DFT results

Task: estimate the r2SCAN+rVV10 result for H-terminated Ge(100)-(2×1), one H per dimer atom, after substituting F for 4.7 H per nm² (1.28 nm² cell) (remark: this method missed its lab check on level shifts).
Answer: change in the vacuum level from the unmodified surface, with potentials aligned deep in the slab 1.80 eV